Calculated properties

tetragonal IrRhY2 (space group P4/mmm, tetragonal)
functional: r2SCAN meta-GGA
Ir-site μ_spin magnitude (incl. SOC): 0.20 μB
net spin magnetic moment including spin–orbit interaction: 0.14 μB per formula unit

orthorhombic CeCmZr2O7 (space group Imma, orthorhombic)
functional: r2SCAN+U
total moment μ_tot: 0.00 μB per formula unit

tetragonal AgNiSc2 (space group P4/mmm, tetragonal)
functional: r2SCAN meta-GGA
ρ × λ (worst axis): 8.52 ×10⁻¹⁶ Ω m²

triclinic LaO2 (space group P-1, triclinic)
functional: r2SCAN meta-GGA
elastic constant C24: -11.9 GPa
elastic constant C25: -3.4 GPa
elastic constant C26: 15.4 GPa
elastic constant C34: -0.1 GPa
elastic constant C35: -13.0 GPa
elastic constant C36: 10.6 GPa

orthorhombic C12H10Br2CdN4S4 (space group P21212, orthorhombic)
functional: r2SCAN+rVV10
CBM effective mass: 4.20 m₀

rhombohedral O3SeY3 (space group R-3, rhombohedral)
functional: r2SCAN meta-GGA
hole eff. mass (ab plane): 2.5 m₀
effective mass of holes in the c direction: 9.8 m₀

tetragonal ordered Mg0.5Zn0.5Hf0.5Zr0.5 (space group P4mm, tetragonal)
functional: r2SCAN meta-GGA
DOS at the Fermi level (SOC included): 0.80 per eV per atom
cohesive energy including spin-orbit coupling: 3.80 eV per atom

La15GdO24 (space group C2)
functional: r2SCAN meta-GGA
band gap pressure coefficient: 4.2 meV/GPa
calculated volumetric deformation potential of the energy gap: -0.51 eV
logarithmic volume derivative of the magnetic moment: 0.02
modulus of hydrostatic compression: 120 GPa